Computed values

Compound, Space group, System, Theory, Remark, Directionally averaged hole effective mass (harmonic mean) [mₑ]
Rb4TiPtBr12, P-3m1, +1.6% biaxial strain in the (0001) plane, PBEsol, doubtful, 1.347
monoclinic PtTiS4, P2/m, -, PBE, -, 0.523
KInS2, R-3m, +0.75% biaxial strain in the (0001) plane, TASK, -, 0.762
monoclinic In3BAl2N6, Cm, -, PBE, -, 0.326